First-principles data

PtZn<sub>3</sub> (#12), neutral Zn vacancy (site 2 of 3), 32-atom host supercell, Pt-rich regime; PET-MAD-S 1.6 (machine-learned potential); formation energy E<sub>f</sub>: 0.2 eV
CdPbP2 (I-42d); DFT-PBEsol; volume per atom: 26 Å³/atom
ordered Sn<sub>0.25</sub>Si<sub>0.75</sub> (#44), (0 1 0) surface, d<sub>slab</sub> = 19.8 Å, hydrogen termination; r²SCAN+rVV10; ionization potential: 4.4 eV
B1 CrN, (0 0 1) surface, 6.1 Å thin film; rMS-RPBEl (remark: not the ground state; doubtful); work function φ: 3.6 eV
GaAlIn3BP6 (Cm); DFT-HSE06; mass density: 4.182 g cm⁻³; average nearest-neighbor distance ⟨d<sub>NN</sub>⟩: 2.282 Å; a-axis length: 20.37 Å; b-axis lattice constant: 3.863 Å; c-axis length: 6.438 Å; β angle of the conventional unit cell: 90.05 deg
SrCrNiP2 (I-4m2); DFT-PBEsol; density of states within about 0.2 eV of the Fermi energy: 0.619 states/eV per atom; arithmetic mean of the Voigt and Reuss shear moduli: 53.92 GPa; Young's modulus E in the Hill approximation: 134.8 GPa; C<sub>11</sub>: 204.8 GPa; C<sub>12</sub>: 63.86 GPa; C<sub>13</sub>: 58.76 GPa
Sn<sub>2</sub>Ta (#140), (1 0 1) surface, 6.5 Å thin film; PET-OMat-S (machine-learned potential) (remark: doubtful: the cells may differ in a second way, such as a distortion that only some of them made, so their differences needn't come from the stated change); E<sub>surf</sub>: 1.0 J m⁻²
Ir5Co3 (Cmmm), neutral Co-on-Ir antisite (site 1 of 3), 32-atom cell, Ir-rich; MS1 (remark: doubtful: it includes the strain energy of another functional's geometry); formation energy E<sub>f</sub>: 0.0 eV